DFT results

| Compound | Space group | Method | Result |
|---|---|---|---|
| NbZnGa | Amm2, no. 38 | DFT (r2SCAN) | number of 4d electrons per niobium atom in filled states 4.5; occupied Nb 4d band center relative to the Fermi level -1.88 eV; number of 3d electrons per zinc atom in filled states 9.9; occupied Zn 3d band center relative to the Fermi level -7.74 eV; number of 4s electrons per gallium atom in filled states 1.0; occupied Ga 4s band center relative to the Fermi level -7.64 eV |
| ZrTa3 | Cmmm, no. 65 | DFT (r2SCAN) | number of 4d electrons per zirconium atom in filled states 3.2; occupied Zr 4d band center relative to the Fermi level -1.40 eV; number of 5d electrons per tantalum atom in filled states 4.0; occupied Ta 5d band center relative to the Fermi level -1.67 eV |